When a (100)-oriented surface of ordered In0.4Al0.6P (Imm2, No. 44) (8.0 Å slab) is calculated with GGA-PBEsol, the ionization energy is 5.6 eV.